compound	space group	case	method	remark	γ_surf [J/m²]	experiment
(0001) Au4 Cs1 Sn5 surface	P-6m2, hexagonal	another cut	DFT-PBE	-	0.37	-
zinc(II) selenide (ZnSe)	P4/nmm, tetragonal	(0 0 1)-oriented surface	r2SCAN+rVV10	-	0.16	ZnSe (F-43m): surface energy 0.6 J/m² ((110) face, fracture energy, fracture experiments)
(1 1 1) Ac1 Li1 Te2 surface	Fm-3m, cubic	-	r2SCAN+rVV10	-	0.34	-
LaRh3B2	P6/mmm	(20-21) surface	DFT (r2SCAN)	-	1.59	-
half-Heusler NbRuSb	F-43m	(100) surface	r2SCAN+rVV10	-	2.47	-
HgZr2TiS6	R-3m	(0001) surface	DFT (r2SCAN)	-	0.04	-
(0 0 1) As1 Ge1 Nb1 surface	P4/nmm, tetragonal	-	DFT (r2SCAN)	-	0.98	-
(3 3 1) Ba1 Pd1 surface	Fm-3m, cubic	-	r2SCAN+rVV10	-	0.64	-
(3 3 1) Al2 Li1 Pt1 surface	Fm-3m, cubic	-	r2SCAN+rVV10	-	1.52	-
(0001) Nb3 S7 surface	P-6, hexagonal	-	DFT-PBE	-	0.03	-
(0 0 1) Br3 Cu1 O2 Y2 surface	P2_1/m, monoclinic	another cut	r2SCAN+rVV10	-	0.39	-
(3 3 1) zincblende gallium(III) antimonide surface	F-43m, cubic	-	r2SCAN+rVV10	may be polar	0.85	-
rock-salt LaN	Fm-3m	(210) surface	r2SCAN+rVV10	-	1.07	-
(1 1 0) B2 rhodium aluminide surface	-	-	DFT-PBE	-	1.76	-
(0 1 0) Ga2 Ni1 Sr1 surface	Cmcm, orthorhombic	no spin	DFT (r2SCAN)	-	0.82	-
(1 1 1) Ga1 Li1 Na1 Pt1 surface	F-43m, cubic	-	r2SCAN+rVV10	-	0.55	-